First-principles data

We ran PBE on LuBiAl2O6 (space group R3) (-2.4% biaxial strain in the (0001) plane) and found that its atomic volume is 10.5 A^3/atom.